Compound & Symmetry & System & Method & Remark & Computed energy gap [eV] & experiment \\
\hline
Nb4W5 & I4/mmm & - & HSE03 & - & 0.0 & - \\
cubic strontium manganese rhenium oxide Sr$_{2}$MnReO$_{6}$ & Fm-3m & - & r2SCAN-L & doubtful & 0.0 & - \\
SrSnSe3 & Pm-3m & - & PBEsol+SOC & - & 0.0 & - \\
monoclinic TaPt$_{2}$Se$_{4}$STe & Cm & - & HSE06 & - & 0.0 & - \\
baddeleyite-type titanium(IV) oxide & P2$_{1}$/c & - & HSE06 & - & 3.9 & TiO2 (phase not stated): band gap = 3.05 eV (above 800 K) \\
tetragonal Ta$_{2}$CoZn intermetallic & P4/mmm & - & HSE06 & - & 0.0 & - \\
triclinic ordered CoPTe$_{0.625}$Se$_{0.375}$ & P1 & -1% isotropic strain within the (001) plane & GW (G0W0@PBEsol) & - & 0.9 & - \\
rhombohedral hafnium zirconium nitride Hf$_{2}$ZrN$_{2}$ & R3m & pressurized to 10 GPa & HSE06 & - & 0.0 & - \\
Pb3SnS2Se2 & Pmm2 & +1% uniaxial strain along [100] & HSE06 & - & 0.4 & - \\
tetragonal lithium strontium bismuth antimonide Li$_{4}$Sr$_{4}$Bi$_{3}$Sb & I4mm & - & DD-r2SCANH & - & 1.4 & - \\
tetragonal yttrium germanide YGe$_{2}$ & I4$_{1}$/amd & - & r2SCAN & - & 0.0 & band gap = 0 eV (Cc (tetragonal), a metal, no gap) \\
orthorhombic rubidium potassium sulfide RbKS & Pnma & - & HSE06 & - & 3.3 & - \\